Li on Mg's site in Mg3ZnTe4 (space group P-43m) was studied in r2SCAN+rVV10 with HSE06 band edges (remark: further charges may be stable), where its 300 K emission peak width (FWHM) for capture of a CBM electron by the 0 charge state equals 0.35 eV.
Within HSE06, Se-site F in Ba$_2$B$_4$Se$_{13}$ (space group P2$_1$/c) (on the 4e position, fractional coordinates 0.46, 0.23, 0.94) is found to have an E(0/+) - E$_{VBM}$ of 0.72 eV, an E$_{CBM}$ - E(0/+) of 1.52 eV, an E(-/0) - E$_{VBM}$ of 0.78 eV and an E$_{CBM}$ - E(-/0) of 1.47 eV.
Within r2SCAN with HSE06 band edges, a Cu vacancy in Al$_3$CuP$_2$Se$_2$ (space group P$\bar{4}$m2) (growth conditions most conducive to defect formation) is found to have a formation energy (E$_F$ = E$_g$/2) of 0.08 eV.
Within r2SCAN+rVV10 with HSE06 band edges, antisite In on the Ag sublattice in tetragonal AISe (remark: further charges may be stable) is found to have an E(+/2+) - E$_{VBM}$ of 0.89 eV, an E$_{CBM}$ - E(+/2+) of 0.04 eV, an E(0/+) - E$_{VBM}$ of 0.92 eV and an E$_{CBM}$ - E(0/+) of 0.01 eV.
Within r²SCAN, an isolated Mn solute atom in Pt$_2$Ca (space group P6$_3$/mmc) (remark: it replaces Pt; with a chemical potential of -0.75 eV for the replaced atom) is found to have a solution energy E$_{sol}$ (elemental solute reference) of -0.67 eV.
Within r2SCAN on a learned potential's paths, O migration by the vacancy mechanism in beta-PbO2 (space group P42/mnm) (path: the easiest) is found to have an activation energy for migration of 0.85 eV.
Within r2SCAN+rVV10 with HSE06 band edges, Sn-site Ni in Janus SnSeS (space group P3m1) (growth conditions most conducive to defect formation) is found to have an E$_{form}$ at the VBM (q = +2) of 0.43 eV, an E$_{form}$ at the VBM (q = +1) of 0.83 eV, an E$_{form}$ at the VBM (q = 0) of 0.80 eV and an E$_{form}$ at the VBM (q = -1) of 2.06 eV.
Within HSE06, a chemically disordered alloy of Si$_{0.933}$Ir$_{0.067}$C (space group F$\bar{4}$3m) is found to have a calculated E$_g$ of 0.50 eV.
Within r²SCAN, a neutral Ca vacancy in Ga$_2$Ca$_3$N$_4$ (space group C2/c) (4e site (0, 0.1, 0.25), under Ca-rich conditions) is found to have an energy of formation with atoms fixed at their unrelaxed positions of 6.50 eV and a net magnetic moment change Δμ of 0.0 μ_B.
Within r2SCAN with HSE06 band edges, a H interstitial in Ag$_2$CaO$_4$ (space group I4$_1$/a) (remark: further charges may be stable) is found to have a number of unpaired electrons (q = +1) of 0.00 and a number of unpaired electrons (q = 0) of 1.
Within r²SCAN, In-site W paired with a F interstitial in indium gallium zinc oxide (space group P2/m) (chemically ordered alloy) (remark: W_In(+3) may not be converged; F_i can rearrange into a lower defect) is found to have a pair binding energy for W$_{In}$[3+] + F$_{i}$[-] → (W$_{In}$–F$_{i}$)[2+] (positive means attraction) of 1.44 eV.
The (110) surface of L12 MgAg3 (space group Pm-3m) (ending in MgAg over 2 Ag) was studied in r²SCAN, where its electron work function equals 3.50 eV.
Mg on Ti's site next to a vacancy of O in rutile TiO2 (space group P42/mnm) was studied in HSE06 (remark: sensitive to the host's soft mode), where its metastable E(0/+) - E$_{VBM}$ equals 0.26 eV and its metastable E$_{CBM}$ - E(0/+) equals 3.12 eV.
A (001) slab of Nd-Ni-Sn compound Nd₃Ni₂Sn₇ (space group No. 65) (outermost layer Nd₂Sn₃, subsurface NdNi₂Sn₄) was studied in r²SCAN, where its electron work function equals 3.56 eV.
The (10-10) surface of CaZnSn (space group P63mc) (ending in 2 Ca over ZnSn and, on the other side, ending in ZnSn over ZnSn) was studied in r²SCAN, where its mean specific surface energy equals 1.15 J/m² and its average of the principal surface stresses (mean of both faces, tension positive) equals 0.3 N/m.
Within r2SCAN with HSE06 band edges, interstitial Ba in Ba5Bi2O10 (space group Cc) (remark: further charges may be stable) is found to have an E(0/2+) - E$_{VBM}$ of 1.88 eV and an E$_{CBM}$ - E(0/2+) of 0.91 eV.